At the r²SCAN level, Y3PuGe3 in No. 161 shows a mean formation energy of a set of vacancies of 2.39 eV.
At the r²SCAN+rVV10 level, Na4Rh2As4F in No. 128 (face: (0 0 1)) (remark: with most of the surface rearranged) shows a relative area of the {001} form in the equilibrium morphology of 0.0 %.
At the HSE level, Cs2AgI3 in No. 62 shows a computed direct gap Eg^dir of 3.83 eV.
At the DD-RSH-CAM with spin-orbit coupling level, KY2SbTe2 in No. 164 shows a computed Eg of 0.60 eV.